r2SCAN+rVV10 run on C4H10Cl2CuN2O4 [C2/c] finished: total magnetic moment per atom = 0.00 μB/atom
r2SCAN+rVV10 run on CuK5As2 [P63/mmc] finished: E(VB) − E(VB−1) = 0.00 eV